Calculated properties

We ran HSE06 hybrid DFT on AlSnO<sub>3</sub> (P-31m, #162) and found that its electron effective mass m* is 0.36 m₀.